[r2SCAN] VNi4Zn3 (P4/mmm): magnetic moment = 0.00 μB/atom